First-principles data

compound; case; functional; remark; maximum energy along the proposed reaction path, relative to the adsorbed reactant [eV]
reaction Ru(dmbd)(CO)* → Ru(CO)* + dmbd* on Ru(0001); dmbd: 2,3-dimethylbutadiene; rev-vdW-DF2; "this method missed its lab check; no saddle, as the path falls straight to the products"; 0.64
the reaction Zn(C2H5)2* → Zn(C2H5)* + C2H5* on Mo(110) precovered with 10.7 F per nm²; 1.12 nm² cell; optB88-vdW//rev-vdW-DF2; "the same calculation in rev-vdW-DF2 missed its lab check on clean surfaces' barriers; the layer rearranges into a higher form than its reference, and a lower one may exist; an adsorbed state may be short-lived; the layer has a lower arrangement that the search missed; no saddle, as the path falls straight to the products"; 0.11